Computed values

ScTi2B6 in P6/mmm, with the lattice vectors of ScV2B6 | DFT (PBEsol) | density of states N(E) averaged over approximately E_F ± 0.2 eV 0.177 states/eV per atom
Ag2Hf2NbPO10 in C2 | DFT (r2SCAN) | formation energy -2.58 eV/atom
HfCo2B2 in I4/mmm | DFT (r2SCAN) | formation energy -0.64 eV/atom
In3AlS6 in Cm, under an applied pressure of 4 GPa | mTASK | calculated band gap 1.29 eV